ordered Ge0.75Si0.25 [P1, triclinic], arsenic replacing germanium (As_Ge) (site 1 of 9), 1-in-27 replacement by GGA-PBEsol => lattice constant a 3.979 Å, lattice constant b 7.984 Å, lattice constant c 8.879 Å, mean distance from the doped site to its 4 nearest neighbours 2.487 Å, change in volume per atom 0.659 %
C1b MnCoSb by GGA-PBE => magnetic moment 1.0 μB per atom; vs experimental value: saturation moment per atom 1.4 μB (C1b)
Mo3WS5Se3 [P3m1], neutral W-on-Mo antisite (site 3 of 3), 36-atom cell, from the pure elements by PBE+D3(BJ) => formation energy 0.3 eV
Ta6NbC7 [R-3m, rhombohedral] by r2SCAN meta-GGA => density of states within about 0.4 eV of the Fermi level 0.306 states/eV per atom
GeBiInSe4, isolated sheet by HSE06 hybrid DFT => electron affinity 4.9 eV
BeZnO2 [P3m1, trigonal], bismuth replacing zinc (Bi_Zn) (site 1 of 3), 1-in-12 replacement by GGA-PBE (remark: doubtful) => net spin moment of the cell 0.116 μB, largest spin moment on one atom 0.020 μB
Si2CGe [Cm, monoclinic], neutral germanium vacancy defect (Vac_Ge) (site 2 of 3), 36-atom simulation cell, with respect to the elemental phases by PET-OMAD-S (machine-learned potential) => formation energy 1.2 eV
PtPdSi2 [P2_1/m, monoclinic] by PET-MAD-S 1.6 (machine-learned potential) => shear modulus (Hill average) 69.21 GPa, Young's modulus (Hill average) 181.0 GPa, Poisson's ratio (Hill average) 0.307, longitudinal speed of sound in a polycrystal 5.008 km/s, transverse speed of sound in a polycrystal 2.641 km/s, elastic Debye temperature 356.7 K